chromium sulfide chloride in R3m was studied in r2SCAN+rVV10 shifted to the HSE06 gap, where its static refractive index n(0) equals 2.37, its clamped-ion dielectric permittivity ε(∞) equals 5.62, its refractive index n (λ = 589 nm) equals 2.51, its double refraction at long wavelengths equals 0.281, its Δn(589 nm) equals 0.343 and its V-number equals 12.

KCuMgS2 in P2/c was studied in r2SCAN shifted to the HSE06 gap, where its static refractive index n(0) equals 2.01, its clamped-ion dielectric permittivity ε(∞) equals 4.06, its refractive index n (λ = 589 nm) equals 2.09, its double refraction at long wavelengths equals 0.053, its Δn(589 nm) equals 0.066 and its V-number equals 18.

Rb3Ca2I2Cl5 in I4/mmm was studied in r2SCAN shifted to the HSE06 gap+SOC, where its static refractive index n(0) equals 1.70, its clamped-ion dielectric permittivity ε(∞) equals 2.89, its refractive index n (λ = 589 nm) equals 1.73, its double refraction at long wavelengths equals 0.022, its Δn(589 nm) equals 0.026 and its V-number equals 33.

C16H17NO in P21 was studied in r2SCAN+rVV10 shifted to the HSE06 gap, where its static refractive index n(0) equals 1.74, its clamped-ion dielectric permittivity ε(∞) equals 3.02, its refractive index n (λ = 589 nm) equals 1.77, its double refraction at long wavelengths equals 0.076, its Δn(589 nm) equals 0.083 and its V-number equals 30.

Within r2SCAN+rVV10 shifted to the HSE06 gap, C13H9ClN2O4 in P-1 is found to have a static refractive index n(0) of 1.82, a clamped-ion dielectric permittivity ε(∞) of 3.30, a refractive index n (λ = 589 nm) of 1.87, a double refraction at long wavelengths of 0.509, a Δn(589 nm) of 0.563 and a V-number of 20.

Within r2SCAN+rVV10 shifted to the HSE06 gap, Cs2NaGaP2 in Ibam is found to have a static refractive index n(0) of 2.54, a clamped-ion dielectric permittivity ε(∞) of 6.43, a refractive index n (λ = 589 nm) of 2.85, a double refraction at long wavelengths of 0.157, a Δn(589 nm) of 0.263 and a direct optical absorption onset E_onset at 1 μm⁻¹ of 2.37 eV.

Ra2ScNbO6 in Fm-3m was studied in r2SCAN shifted to the HSE06 gap, where its static refractive index n(0) equals 2.13, its clamped-ion dielectric permittivity ε(∞) equals 4.56, its refractive index n (λ = 589 nm) equals 2.19, its V-number equals 28, its direct optical absorption onset E_onset at 1 μm⁻¹ equals 4.36 eV and its theoretical absorption onset relative to the band gap equals 0.11 eV.

CsMn2PuBr8 in R-3 was studied in r2SCAN+U+rVV10 shifted to the HSE06 gap, where its static refractive index n(0) equals 1.78, its clamped-ion dielectric permittivity ε(∞) equals 3.15, its refractive index n (λ = 589 nm) equals 1.81, its double refraction at long wavelengths equals 0.018, its Δn(589 nm) equals 0.021 and its V-number equals 36.